{"compound": "(001)-oriented monoclinic FePTe surface", "space_group": "P21/c, monoclinic", "system": "t_film = 11.0 Å", "method": "r²SCAN", "work function [eV]": 4.73}